First-principles data

formula & symmetry & functional & formation energy [eV/atom] \\
\hline
Fe6 Ir1 Rh1 Ti8 & I4/mmm & PET-OMat-S (machine-learned potential) & -0.5 \\
Co2 Ga1 Nb2 Sb1 & I$\bar{4}$2d & r2SCAN & -0.4 \\
Co1 Mo1 Ni2 Si4 W1 & Cm & PET-OMat-S (machine-learned potential) & -0.1 \\
O2 Pd1 Rb2 & Cmc2$_{1}$ & SevenNet-0 (machine-learned potential) & -0.9 \\